## metathesis reaction GeH₄ + SiH₂I₂ → GeH₃I + SiH₃I in the gas phase
ωB97X-D3(BJ) results
d(Ge–I) of the new bond in the first product: 2.49 Å
Mayer bond order of the new Ge-I bond in the first product: 1.04
Hirshfeld partial charge on the Ge atom of the first product: 0.27 e
newly formed Si–H bond distance in product 2: 1.48 Å
MBO(Si–H) for the new bond in the second product: 0.95
Hirshfeld atomic charge of Si in the second reaction product: 0.28 e